First-principles data

β-Si3N4(0001) with 6.0 NH2 and 6.0 NH per nm², etch step (*N)2(*NH)Si(NH2) + HF(g) → (*N)2(*NH)SiF + NH3(g) (HF replacing NH2, with a neighbouring group of the surface as the proton's relay), 1.50 nm² cell by ωB97M-V//r²SCAN+rVV10 (remark: r2SCAN+rVV10 missed its lab check on barriers; a higher saddle may lie on the way; the saddle covers only a later part of the step; the saddle covers only part of the step) -> reverse reaction barrier with the products still adsorbed 2.33 eV